Computed values

With r2SCAN+rVV10, we obtain for BaCu2Si in P6_3/mmc a density of 5.81 g/cm³, an energy above competing phases of -10 meV/atom, a cohesive energy of 4.12 eV/atom and a states at Fermi level of 0.38 per eV per atom.
Calculations on AtOSc in Pmmn with r2SCAN+D4 yield a lowest optical vibration at Γ of 26 cm⁻¹ and a highest vibration at Γ, with the longitudinal shift of 549 cm⁻¹.